Simulation summary

Compound	Symmetry	Case	Theory	Remark	Result
CsRbSnI$_{6}$	I-4m2, No. 119	-	LAK	doubtful	volume per atom 45.6 Å^3/atom
FePd$_{3}$Pt$_{5}$	Imm2, No. 44	(110)-layered antiferromagnetic order	DFT (PBEsol)	-	calculated bandgap 0.00 eV
RbClF6	R-3m	-	DFT (PBEsol)	-	minimum optical phonon frequency ω$_{min}$ at the Γ point (imaginary modes negative) 30.53 1/cm
Mg$_{2}$SnS$_{4}$	P-3m1, No. 164	-	r2SCAN meta-GGA	-	heat of formation -1.15 eV/atom